At the r²SCAN shifted to the HSE06 gap level, LiAg$_{2}$Bi$_{3}$S$_{6}$ in C2/m shows a refractive index at long wavelengths of 3.51, an electronic permittivity of 12.3, a refractive index at 589 nm of 4.44, a birefringence at long wavelengths of 0.201, a birefringence at 589 nm of 0.617 and an onset of direct absorption at 1 per μm of 1.88 eV.
According to r²SCAN+rVV10 shifted to the HSE06 gap, CsCaPSe$_{4}$ in P2$_{1}$/m has a refractive index at long wavelengths of 2.22, an electronic permittivity of 4.95, a refractive index at 589 nm of 2.34, a birefringence at long wavelengths of 0.087, a birefringence at 589 nm of 0.122 and an onset of direct absorption at 1 per μm of 2.98 eV.
At the r²SCAN+rVV10 shifted to the HSE06 gap level, C$_{8}$H$_{5}$CrNO$_{3}$ in P2$_{1}$/c shows a refractive index at long wavelengths of 1.94, an electronic permittivity of 3.75, a refractive index at 589 nm of 2.02, a birefringence at long wavelengths of 0.061, a birefringence at 589 nm of 0.095 and a Abbe number of 15.
According to r²SCAN+rVV10 shifted to the HSE06 gap, C$_{6}$H$_{18}$Cl$_{2}$N$_{6}$Pt in P2$_{1}$/c has a refractive index at long wavelengths of 1.73, an electronic permittivity of 2.99, a refractive index at 589 nm of 1.76, a birefringence at long wavelengths of 0.082, a birefringence at 589 nm of 0.088 and a Abbe number of 39.